First-principles data

Ca3V17O20 (space group No. 12)
functional: r2SCAN+U
calculated bandgap: 1.94 eV

RbCuZnTe2 (space group No. 119)
functional: r2SCAN+rVV10
magnetic moment per atom: 0.00 μ_B/atom

RbSr2GdSn12O16 (space group No. 1)
functional: DFT-r2SCAN
remark: the magnetic order is undecided
magnetic moment per atom: 0.22 μ_B/atom

Cu2S (space group No. 4)
functional: DFT-HSE06
calculated smallest valence-to-conduction band separation at the same k-point: 1.70 eV
measured: Cu2S (γ (chalcocite), P21/c): smallest direct gap 1.83 eV (film, 300 K, transmission and reflection)

Bi4V2O11 (space group No. 14)
functional: DFT-r2SCAN
calculated bandgap: 2.67 eV

MnRhZnSn (space group No. 119)
functional: DFT-r2SCAN
crystallographic density D_x: 8.93 g cm⁻³
energy relative to competing phases: 138 meV/atom
cohesive energy: 3.55 eV atom⁻¹
electronic density of states at the Fermi level N(E_F): 0.29 per eV per atom

LiNi2AlO6 (space group No. 12)
functional: r2SCAN+U+rVV10
bulk modulus B_0: 90 GPa

BiSc2ZrS2 (space group P-3m1)
functional: DFT-r2SCAN
magnetic moment per atom: 0.00 μ_B/atom

Ta6W7InSb2 (space group P4/mmm), (001) surface
functional: DFT-r2SCAN
surface energy σ: 0.19 J/m2

KSnP(11-20) surface (space group No. 186)
functional: DFT-r2SCAN
surface energy σ: 0.54 J/m2

tetragonal FeCr2O4(001) surface
functional: DFT-r2SCAN
remark: may be polar
surface energy σ: 1.46 J/m2

YMgSiO4F (space group No. 15)
functional: DFT-HSE06
calculated smallest valence-to-conduction band separation at the same k-point: 7.29 eV

Ac6PtI10 (space group P-1), (001) surface
functional: DFT-r2SCAN
remark: on (001), next to Ac
DFT-r2SCAN reaction barrier for H2 dissociation starting from the free molecule and clean surface: 0.32 eV
dissociation barrier of adsorbed H2 (r2SCAN): 0.37 eV
E_TS for H2 dissociation in r2SCAN: 0.32 eV

SrCrO3 (space group No. 123)
functional: r2SCAN+U
bulk modulus B_0: 188 GPa
measured: SrCrO3 (perovskite, Pm-3m): bulk modulus 178 GPa (298 K, high-pressure x-ray diffraction)

CsGa(SeO4)2 (space group No. 148)
functional: DFT-HSE06
calculated bandgap: 5.37 eV

Mg4AgPb3 (space group No. 123)
functional: DFT-r2SCAN
mean atomic volume: 23.6 Å³/atom

CuBe2AlSe4 (space group No. 82), Se-site As
functional: the study of a defect (r2SCAN, along one configuration coordinate)
RT width of the acceptor PL band: 0.29 eV
total Huang-Rhys (HR) factor of the defect centre: 5.3

Ag8NbP7N16 (space group No. 5)
functional: DFT-HSE06
calculated E_g (with SOC): 3.14 eV
crystallographic density D_x: 6.31 g cm⁻³
energy relative to competing phases: 169 meV/atom

La16NiAu23Al7At (space group P1)
functional: DFT-r2SCAN
formation energy per atom: -0.83 eV atom⁻¹

Cs4Li4Cu2Ga2Se5S3 (space group No. 3)
functional: DFT-r2SCAN
calculated smallest valence-to-conduction band separation at the same k-point: 1.85 eV

Na3NbO4 (space group No. 12)
functional: DFT-r2SCAN
bulk modulus B_0: 75 GPa

CsZr8Ga2Si4As2 (space group No. 65)
functional: DFT-r2SCAN
formation energy per atom: -0.96 eV atom⁻¹

4H-ZnS
functional: TASK
calculated offset of the lowest direct gap above the band gap from the TASK meta-GGA: 0.00 eV

Hg4TeSe2S (space group No. 121)
functional: r2SCAN+rVV10
crystallographic density D_x: 7.89 g cm⁻³
energy relative to competing phases: 30 meV/atom
cohesive energy: 1.92 eV atom⁻¹
electronic density of states at the Fermi level N(E_F): 0.01 per eV per atom